Computed values

## BaSb2 in #11
r²SCAN+rVV10 results
E_f: -0.90 eV per atom

## Mn2V2O9 in Immm
r²SCAN+U results
E_f: -1.89 eV per atom

## Ti3IrH4 in #155
DFT (r2SCAN) results
E_f: -0.49 eV per atom

## Cu2MnCl6 in #58
r²SCAN+rVV10 results
E_f: -1.06 eV per atom

## LaNb3WO12 in #6
DFT (r2SCAN) results
E_f: -2.91 eV per atom

## Co2NiZn in #51
DFT (r2SCAN) results
E_f: -0.04 eV per atom

## TiBN in Cmcm
DFT (PBE) results
E_f: -1.07 eV per atom

## Cd2PtS4 in #65
r²SCAN+rVV10 results
E_f: -0.58 eV per atom

## Na2Mn2CuP2Cl in P4/nmm
r²SCAN+rVV10 results
E_f: -0.91 eV per atom

## FrRbAl2F8 in #123
DFT (r2SCAN) results
E_f: -3.59 eV per atom

## Y2Rh3Ge in #166
DFT (r2SCAN) results
E_f: -0.93 eV per atom

## Cs2Sr2Co2O7 in #162
r²SCAN+U results
E_f: -1.81 eV per atom

## Na2SeO4 in #70
DFT (PBE) results
E_f: -1.36 eV per atom
expt.: formation enthalpy -254 kcal/mol (298 K)

## ZrIrP in #216
DFT (r2SCAN) results
E_f: -1.08 eV per atom

## Cu7O8 in #225
DFT (r2SCAN) results
E_f: -0.65 eV per atom

## Hf2Ta2N3 in R-3m, no spin
DFT (r2SCAN) results
E_f: -1.45 eV per atom